Computed values

compound; symmetry; system; theory; E_vac − EF [eV]
Ni2CoSi6 (1 0 0); Immm; film thickness 5.7 Å; vdW-DF-C09; 4.8